Simulation summary

Within DFT-PBEsol, K on the Ba site (site 3 of 3) in Ba₅Pd₂Sn (space group No. 69) (substituted fraction x = 1/20) (remark: doubtful: the moment doesn't fit the electron count, so bands are partly filled on this k-mesh) is found to have a total magnetization of the cell of 1.226 μB and a maximum local spin moment of 0.029 μB. Within DFT-PBEsol, the (010) surface of Ti₂HgBr₄ (space group No. 12) (slab thickness = 8.6 Å) is found to have an average distance from each atom to its closest neighbor of 2.600 Å, a geometric slab thickness excluding atomic radii of 7.216 Å and a shortest interatomic contact of 2.433 Å. Within HISS, a (112̄0)-oriented film of CdInPSe (roughly 8 angstroms thick, using the ordered phase's crystallographic axes, outermost phosphorus atoms replaced by antimony) is found to have an IP of 5.77 eV. Within DFT (r2SCAN), the neutral O vacancy (site 3 of 4) in Al₂Si₂O₇ (space group No. 14) (supercell size: 44 atoms) is found to have an average outward breathing displacement of the defect's nearest neighbours of -0.329 Å and a largest displacement magnitude among host-lattice atoms of 0.331 Å. Within hybrid DFT (HSE06), P on the Te site in La₃Te₂S (space group No. 164) (substituted fraction x = 1/8) is found to have an electronic DOS in a window of about ±0.4 eV centered on the Fermi energy of 0.456 states/eV per atom. The (110) surface of ruthenium metal (space group No. 225) (slab thickness = 8.0 Å) was studied in DFT-PBEsol, where its workfunction equals 4.38 eV. Measurements on Ru (hcp, P63/mmc) find a work function of 4.71 eV (298 K). The neutral Ga vacancy (site 4 of 6) in InGa₆As₇ (space group No. 160) (42 atoms per supercell, pure elements as reference) was studied in DFT (LDA) (remark: doubtful: it includes the strain energy of another functional's geometry), where its E_f equals 3.42 eV. Within BEEF-vdW, Ca₂Rh₄Sn₃Sb (space group No. 21) is found to have an electronic DOS in a window of about ±0.4 eV centered on the Fermi energy of 0.522 states/eV per atom. An ultrathin sheet of zirconium(IV) sulfide (space group No. 166) (layer count 3) was studied in N12, where its hole eff. mass (directional harmonic avg.) equals 0.290 mₑ. Within DD-r2SCANH, S substituting for Br in AcHBrI (space group R3m) (1 in 7) is found to have a calculated largest eigenvalue gap in the neighborhood of the Fermi level of 3.600 eV, a total magnetization of the cell of 1 μB and a maximum local spin moment of 0.491 μB. Within DFT (LDA), BaMg (space group No. 123) is found to have an electronic DOS in a window of about ±0.2 eV centered on the Fermi energy of 0.775 states/eV per atom and an avg. Fermi velocity vF of 5.459 10⁵ m/s. Cs substituting for K in KNbO3 (space group Fd-3m) (1 in 8) was studied in SCAN (remark: doubtful: it includes the strain energy of another functional's geometry), where its substitution energy equals 0.42 eV. A neutral H interstitial defect in antifluorite rubidium monoxide (space group No. 225) (supercell size: 24 atoms) was studied in r2SCAN+D3(BJ)-ATM (remark: doubtful), where its total magnetization of the cell equals 0.111 μB and its maximum local spin moment equals 0.004 μB. Within PET-OMAD-S (machine-learned potential), the neutral Al vacancy (5-fold site) in Ba₂Au₂Al₆Si₃ (space group No. 107) (26 atoms per supercell, pure elements as reference) is found to have an E_f of 0.96 eV. The (010) surface of europium dichloride (space group No. 62) (slab thickness = 8.8 Å) was studied in HSE03, where its conduction band minimum below the vacuum level equals 2.10 eV. A neutral Cu vacancy in CuGaSiSe4 (space group I-4) (35-atom cell, from the pure elements) was studied in vdW-DF-C09 (remark: doubtful: it includes the strain energy of another functional's geometry), where its E_f equals 0.49 eV.